1. reaction Ta(N(CH3)2)* + H* → Ta* + HN(CH3)2* on Al-terminated Al3Ta(110): harmonic transition-state theory on optB88-vdW//rev-vdW-DF2 (remark: the same calculation in rev-vdW-DF2 missed its lab check on barriers; the saddle is only one stage's, and another may be higher; DFT didn't follow the whole path) log10(k_f/s⁻¹) at 200 °C, per site at unit coverages -0.6, log10(k_f/s⁻¹) at 300 °C, per site at unit coverages 1.6, log10(k_f/s⁻¹) at 400 °C, per site at unit coverages 3.2, lg(k_rev/s⁻¹) at 300 °C, site-normalised, unit coverages 7.7
2. CCC(C)CCHCO* dissociation into CHCC(C)CC* and CO* on Ru(10-11): harmonic transition-state theory on rev-vdW-DF2 (remark: this method missed its lab check on barriers) 200 °C forward rate constant, log10(k/s⁻¹) 7.2, 300 °C forward rate constant, log10(k/s⁻¹) 8.5, 400 °C forward rate constant, log10(k/s⁻¹) 9.3, lg(k_rev/s⁻¹) at 300 °C, site-normalised, unit coverages 0.3
3. elementary step Si2H6* + Cl* ⟶ SiH3SiH2* + HCl* on Cl-precovered Rh(111) at 6.0 Cl per nm², 1.01 nm² cell: harmonic transition-state theory on optB88-vdW//rev-vdW-DF2 (remark: the same calculation in rev-vdW-DF2 missed its lab check on clean surfaces' barriers; it may split as it lands; the path may rise further; only an estimate, as no saddle converged) log10(k_f/s⁻¹) at 200 °C, per site at unit coverages 8.2, log10(k_f/s⁻¹) at 300 °C, per site at unit coverages 8.7, log10(k_f/s⁻¹) at 400 °C, per site at unit coverages 9.1
4. loss of one H atom from adsorbed CH3CC(O)CCHCHC to the Ir(111) surface, leaving CH2CC(O)CCHCHC* and H*: harmonic transition-state theory on r2SCAN+rVV10//rev-vdW-DF2 (remark: the same calculation in rev-vdW-DF2 missed its lab check on barriers) 200 °C forward rate constant, log10(k/s⁻¹) 10.0, 300 °C forward rate constant, log10(k/s⁻¹) 10.6, 400 °C forward rate constant, log10(k/s⁻¹) 11.0, lg(k_rev/s⁻¹) at 300 °C, site-normalised, unit coverages 7.6
5. breakdown of SiH3SiH2 already adsorbed on Co/Si-terminated CoSi(100) into SiH3* and SiH2*: harmonic transition-state theory on r2SCAN+rVV10//rev-vdW-DF2 (remark: the same calculation in rev-vdW-DF2 missed its lab check on barriers; the saddle has no imaginary mode on a rigid slab; the slab's lower magnetic state isn't used) 200 °C forward rate constant, log10(k/s⁻¹) 9.4, 300 °C forward rate constant, log10(k/s⁻¹) 10.0, 400 °C forward rate constant, log10(k/s⁻¹) 10.4, lg(k_rev/s⁻¹) at 300 °C, site-normalised, unit coverages 11.3
6. CH3OH(ads) → CH3O(ads) + H(ads) on Mo(110) at a PhEt precoverage of 1.7 nm⁻², 1.75 nm² cell, PhEt: ethylbenzene: harmonic transition-state theory on RPBE//rev-vdW-DF2 (remark: the search may have missed a lower arrangement of the layer; the reactant is unbound in this method, so this means little) 200 °C forward rate constant, log10(k/s⁻¹) 10.7, 300 °C forward rate constant, log10(k/s⁻¹) 11.1, 400 °C forward rate constant, log10(k/s⁻¹) 11.3
7. SiI3N(CH3)2* → N(CH3)2* + SiI3* on Si-terminated tetragonal MoSi2(112): harmonic transition-state theory on RPBE//rev-vdW-DF2 (remark: only an estimate, as no saddle converged; further bonds break past the saddle; the reactant is unbound in this method, so this means little) 200 °C forward rate constant, log10(k/s⁻¹) 8.1, 300 °C forward rate constant, log10(k/s⁻¹) 9.2, 400 °C forward rate constant, log10(k/s⁻¹) 9.9
8. reaction Ti(CH3)2Cp2* → Ti(cyclo[CCHCHCHCH])(CH3)2(Cp)* + H* on Si-terminated C54-TiSi2(111) precovered with 17.6 Ti per nm², 1.82 nm² cell: harmonic transition-state theory on rev-vdW-DF2 (remark: this method missed its lab check on clean surfaces' barriers; the program warned about an electronic state; it may split as it lands; the barrier may be too low, as DFT didn't follow the whole path; may be too fast, as any rise to the separated fragments isn't counted) 200 °C forward rate constant, log10(k/s⁻¹) 13.0, 300 °C forward rate constant, log10(k/s⁻¹) 13.1, 400 °C forward rate constant, log10(k/s⁻¹) 13.1
9. surface reaction AlBr(ads) + H(ads) → Al(ads) + HBr(ads) on Al/Sc-terminated Al3Sc(111): harmonic transition-state theory on optB88-vdW//rev-vdW-DF2 (remark: the same calculation in rev-vdW-DF2 missed its lab check on barriers; only an estimate, as no saddle converged) log10(k_f/s⁻¹) at 200 °C, per site at unit coverages -5.0, log10(k_f/s⁻¹) at 300 °C, per site at unit coverages -1.5, log10(k_f/s⁻¹) at 400 °C, per site at unit coverages 0.9
10. breakdown of CHOH already adsorbed on Al/Rh-terminated RhAl(110) into CH* and OH*: harmonic transition-state theory on RPBE//rev-vdW-DF2 200 °C forward rate constant, log10(k/s⁻¹) 8.4, 300 °C forward rate constant, log10(k/s⁻¹) 9.1, 400 °C forward rate constant, log10(k/s⁻¹) 9.7, lg(k_rev/s⁻¹) at 300 °C, site-normalised, unit coverages 7.0
11. surface reaction SiF2N(CH3)2* → SiFN(CH3)2* + F* on the Si-terminated MnP-type RhSi(011) surface (axes b < a < c): harmonic transition-state theory on optB88-vdW//rev-vdW-DF2 (remark: the same calculation in rev-vdW-DF2 missed its lab check on barriers) 200 °C forward rate constant, log10(k/s⁻¹) 6.0, 300 °C forward rate constant, log10(k/s⁻¹) 7.2, 400 °C forward rate constant, log10(k/s⁻¹) 8.0, lg(k_rev/s⁻¹) at 300 °C, site-normalised, unit coverages 6.3
12. SiBrCl2(ads) → SiBrCl(ads) + Cl(ads) on Si-terminated NbSi2(10-12): harmonic transition-state theory on optB88-vdW//rev-vdW-DF2 (remark: the same calculation in rev-vdW-DF2 missed its lab check on barriers) 200 °C forward rate constant, log10(k/s⁻¹) 9.9, 300 °C forward rate constant, log10(k/s⁻¹) 10.3, 400 °C forward rate constant, log10(k/s⁻¹) 10.6, lg(k_rev/s⁻¹) at 300 °C, site-normalised, unit coverages 8.2
13. the reaction CH2CHCH* + O* → CHCHCH* + OH* on Co(0001): harmonic transition-state theory on optB88-vdW//rev-vdW-DF2 (remark: the same calculation in rev-vdW-DF2 missed its lab check on barriers) log10(k_f/s⁻¹) at 200 °C, per site at unit coverages 2.3, log10(k_f/s⁻¹) at 300 °C, per site at unit coverages 4.2, log10(k_f/s⁻¹) at 400 °C, per site at unit coverages 5.5, lg(k_rev/s⁻¹) at 300 °C, site-normalised, unit coverages 5.6
14. the reaction Al(N(CH3)2)2(Me-amd)* → Al(N(CH3)2)(Me-amd)* + N(CH3)2* on Al-terminated θ-CuAl2(001), Me-amd: N,N'-dimethylacetamidinate: harmonic transition-state theory on r2SCAN+rVV10//rev-vdW-DF2 (remark: the same calculation in rev-vdW-DF2 missed its lab check on barriers) 200 °C forward rate constant, log10(k/s⁻¹) -0.3, 300 °C forward rate constant, log10(k/s⁻¹) 2.2, 400 °C forward rate constant, log10(k/s⁻¹) 4.0, lg(k_rev/s⁻¹) at 300 °C, site-normalised, unit coverages 1.2, log10 of the reactive uptake coefficient per gas-surface collision at T = 300 °C 0.0
15. Ti(C6H6)(NH3)* → Ti(C6H6)(NH2)* + H* on N/Ti-terminated TiN(100): harmonic transition-state theory on RPBE//rev-vdW-DF2 200 °C forward rate constant, log10(k/s⁻¹) 8.9, 300 °C forward rate constant, log10(k/s⁻¹) 9.6, 400 °C forward rate constant, log10(k/s⁻¹) 10.0, lg(k_rev/s⁻¹) at 300 °C, site-normalised, unit coverages 3.5
16. Al(C2H5)3F* decomposition to Al(C2H5)2F* + C2H5* on an Al-terminated γ-TiAl(110) slab: harmonic transition-state theory on RPBE//rev-vdW-DF2 200 °C forward rate constant, log10(k/s⁻¹) 2.7, 300 °C forward rate constant, log10(k/s⁻¹) 4.3, 400 °C forward rate constant, log10(k/s⁻¹) 5.4, lg(k_rev/s⁻¹) at 300 °C, site-normalised, unit coverages 3.4
17. the reaction Ni(CH2CHCH2)(Cp)* → Ni(CH2CHCH2)* + (Cp)* on Ni/Si-terminated NiSi(111) precovered with 13.0 Si per nm², 1.16 nm² cell: harmonic transition-state theory on rev-vdW-DF2 (remark: this method missed its lab check on clean surfaces' barriers; DFT didn't follow the whole path) 200 °C forward rate constant, log10(k/s⁻¹) 5.5, 300 °C forward rate constant, log10(k/s⁻¹) 7.0, 400 °C forward rate constant, log10(k/s⁻¹) 8.0, lg(k_rev/s⁻¹) at 300 °C, site-normalised, unit coverages -10.5, log10 of the reactive uptake coefficient per gas-surface collision at T = 300 °C -5.8
18. N loss from adsorbed MoNF5 to give MoF5* and N* on β-Mo2N(001) with Mo/N termination: harmonic transition-state theory on optB88-vdW//rev-vdW-DF2 (remark: the same calculation in rev-vdW-DF2 missed its lab check on barriers) 200 °C forward rate constant, log10(k/s⁻¹) 5.3, 300 °C forward rate constant, log10(k/s⁻¹) 6.6, 400 °C forward rate constant, log10(k/s⁻¹) 7.4, lg(k_rev/s⁻¹) at 300 °C, site-normalised, unit coverages -5.3
19. C2H4* → CH2CH* + H* on Al/Co-terminated CoAl(110): harmonic transition-state theory on RPBE//rev-vdW-DF2 200 °C forward rate constant, log10(k/s⁻¹) 10.6, 300 °C forward rate constant, log10(k/s⁻¹) 11.1, 400 °C forward rate constant, log10(k/s⁻¹) 11.4, lg(k_rev/s⁻¹) at 300 °C, site-normalised, unit coverages 8.3, log10 of the reactive uptake coefficient per gas-surface collision at T = 300 °C -0.9
20. C2H5* dissociation to C2H4* + H* over Al-precovered, Al-terminated RuAl(100) (9.3 adatoms/nm²), 1.07 nm² cell: harmonic transition-state theory on rev-vdW-DF2 (remark: this method missed its lab check on clean surfaces' barriers) 200 °C forward rate constant, log10(k/s⁻¹) -2.7, 300 °C forward rate constant, log10(k/s⁻¹) -0.2, 400 °C forward rate constant, log10(k/s⁻¹) 1.7, lg(k_rev/s⁻¹) at 300 °C, site-normalised, unit coverages 3.3
21. reaction NiCl2* + SiCl3* → NiCl* + SiCl4* on Ni-terminated δ-Ni2Si(100) (axes b < a < c): harmonic transition-state theory on rev-vdW-DF2 (remark: this method missed its lab check on barriers; further bonds break past the saddle) log10(k_f/s⁻¹) at 200 °C, per site at unit coverages 1.0, log10(k_f/s⁻¹) at 300 °C, per site at unit coverages 3.0, log10(k_f/s⁻¹) at 400 °C, per site at unit coverages 4.5, lg(k_rev/s⁻¹) at 300 °C, site-normalised, unit coverages 11.9
22. CuCl* + Si* → Cu* + SiCl* on Cu(111): harmonic transition-state theory on r2SCAN+rVV10//rev-vdW-DF2 (remark: the same calculation in rev-vdW-DF2 missed its lab check on barriers; the saddle is only one stage's, and another may be higher; a lower minimum lies just before the saddle; DFT didn't follow the whole path) log10(k_f/s⁻¹) at 200 °C, per site at unit coverages 12.8, log10(k_f/s⁻¹) at 300 °C, per site at unit coverages 12.8, log10(k_f/s⁻¹) at 400 °C, per site at unit coverages 12.8
23. the reaction AlH2I* → AlH2* + I* on Al/Ir-terminated IrAl(110): harmonic transition-state theory on r2SCAN+rVV10//rev-vdW-DF2 (remark: the same calculation in rev-vdW-DF2 missed its lab check on barriers; a bond is so stretched that an adsorbate may be little more than its pieces; the barrier may be far too high, as the path may not begin at the reactant's lowest pose; the saddle is mainly another motion than the bond's breaking) 200 °C forward rate constant, log10(k/s⁻¹) 3.2, 300 °C forward rate constant, log10(k/s⁻¹) 4.8, 400 °C forward rate constant, log10(k/s⁻¹) 5.9, lg(k_rev/s⁻¹) at 300 °C, site-normalised, unit coverages 5.0
24. reaction Ti(CH3CH(CH3)O)2* + H* → Ti(CH3CH(CH3)O)* + CH3CH(CH3)OH* on Al-terminated Al3Ti(110): harmonic transition-state theory on rev-vdW-DF2 (remark: this method missed its lab check on barriers; the saddle is only one stage's, and another may be higher; DFT didn't follow the whole path) log10(k_f/s⁻¹) at 200 °C, per site at unit coverages -10.6, log10(k_f/s⁻¹) at 300 °C, per site at unit coverages -6.4, log10(k_f/s⁻¹) at 400 °C, per site at unit coverages -3.5, lg(k_rev/s⁻¹) at 300 °C, site-normalised, unit coverages 8.0
25. reaction Ni(acac)2* → Ni(acac)* + acac* on Al/Ni-terminated NiAl(110) precovered with 1.8 acac per nm², 1.64 nm² cell, acac: acetylacetonate: harmonic transition-state theory on rev-vdW-DF2 (remark: this method missed its lab check on clean surfaces' barriers; DFT didn't follow the whole path; may be too fast, as any rise to the separated fragments isn't counted) 200 °C forward rate constant, log10(k/s⁻¹) 7.8, 300 °C forward rate constant, log10(k/s⁻¹) 8.7, 400 °C forward rate constant, log10(k/s⁻¹) 9.3, decadic logarithm of the reactive sticking coefficient at 300 °C in the absence of blocking by the layer 0.0
26. Br loss from SiBrCH3* to give SiCH3* and Br* on the Si-terminated (210) facet of TiSi (axis convention b < c < a): harmonic transition-state theory on rev-vdW-DF2 (remark: this method missed its lab check on barriers) 200 °C forward rate constant, log10(k/s⁻¹) 10.7, 300 °C forward rate constant, log10(k/s⁻¹) 11.0, 400 °C forward rate constant, log10(k/s⁻¹) 11.2, lg(k_rev/s⁻¹) at 300 °C, site-normalised, unit coverages 12.3
27. reaction TaNCl* → TaN* + Cl* on N-terminated ε-TaN(10-11): harmonic transition-state theory on rev-vdW-DF2 (remark: this method missed its lab check on barriers) 200 °C forward rate constant, log10(k/s⁻¹) 6.5, 300 °C forward rate constant, log10(k/s⁻¹) 7.5, 400 °C forward rate constant, log10(k/s⁻¹) 8.2, lg(k_rev/s⁻¹) at 300 °C, site-normalised, unit coverages 9.2